Calculations on InAu$_{2}$Ba$_{2}$ [C2/c] with DFT (r2SCAN) yield a shear modulus of 14.8 GPa, a Young's modulus of 39.5 GPa, a Poisson ratio of 0.33, a density of 8.49 g/cm³, a hydrostatic bulk modulus of 39.0 GPa and a universal anisotropy index of 0.14.
With DFT (r2SCAN), we obtain for ZrNiPdAl5 [I4mm] a shear modulus of 87.0 GPa, a Young's modulus of 213 GPa, a Poisson ratio of 0.23, a density of 5.36 g/cm³, a hydrostatic bulk modulus of 130 GPa and a universal anisotropy index of 0.07.
Calculations on Zn$_{2}$Zr$_{4}$N [Fd-3m] with DFT (r2SCAN) yield a shear modulus of 55.7 GPa, a Young's modulus of 147 GPa, a Poisson ratio of 0.32, a density of 7.03 g/cm³, a hydrostatic bulk modulus of 136 GPa and a universal anisotropy index of 0.13.
With DFT (r2SCAN), we obtain for MnSc$_{2}$Si$_{2}$ [C2/m] a shear modulus of 76.8 GPa, a Young's modulus of 184 GPa, a Poisson ratio of 0.20, a density of 3.89 g/cm³, a hydrostatic bulk modulus of 101 GPa and a universal anisotropy index of 0.12.
With r2SCAN+rVV10, we obtain for C$_{9}$H$_{21}$Bi [Pc] a shear modulus of 5.0 GPa, a Young's modulus of 12.6 GPa, a Poisson ratio of 0.27, a density of 2.10 g/cm³, a hydrostatic bulk modulus of 9.3 GPa and a universal anisotropy index of 0.54.
Calculations on AlZn$_{2}$Au$_{6}$ [C2/m] with DFT (r2SCAN) yield a shear modulus of 27.6 GPa, a Young's modulus of 77.2 GPa, a Poisson ratio of 0.40, a density of 15 g/cm³, a hydrostatic bulk modulus of 127 GPa and a universal anisotropy index of 1.4.
With DFT (r2SCAN), we obtain for YNiGaAl3 [Cmcm] a shear modulus of 63.6 GPa, a Young's modulus of 157 GPa, a Poisson ratio of 0.23, a density of 4.86 g/cm³, a hydrostatic bulk modulus of 98.4 GPa and a universal anisotropy index of 0.37.
With DFT (r2SCAN), we obtain for Nb$_{3}$Si$_{2}$ [P4/mbm] a shear modulus of 122 GPa, a Young's modulus of 305 GPa, a Poisson ratio of 0.25, a density of 7.01 g/cm³, a hydrostatic bulk modulus of 203 GPa and a universal anisotropy index of 0.08.
Calculations on alpha-Cu$_{2}$BaS$_{2}$ with DFT (r2SCAN) yield a shear modulus of 35.3 GPa, a Young's modulus of 91.3 GPa, a Poisson ratio of 0.29, a density of 5.67 g/cm³, a hydrostatic bulk modulus of 73.1 GPa and a universal anisotropy index of 0.30.
Calculations on CuEuSmS$_{3}$ [Pnma] with DFT (r2SCAN) yield a shear modulus of 35.8 GPa, a Young's modulus of 89.3 GPa, a Poisson ratio of 0.25, a density of 5.83 g/cm³, a hydrostatic bulk modulus of 58.1 GPa and a universal anisotropy index of 0.41.
Calculations on Sr2Al2Si [C2/m] with DFT (r2SCAN) yield a shear modulus of 33.1 GPa, a Young's modulus of 79.4 GPa, a Poisson ratio of 0.20, a density of 3.06 g/cm³, a hydrostatic bulk modulus of 43.2 GPa and a universal anisotropy index of 0.41.
With DFT (r2SCAN), we obtain for AgPt$_{3}$Y$_{2}$Ge$_{4}$ [P-4m2] a shear modulus of 32.6 GPa, a Young's modulus of 90.4 GPa, a Poisson ratio of 0.39, a density of 10.3 g/cm³, a hydrostatic bulk modulus of 133 GPa and a universal anisotropy index of 0.57.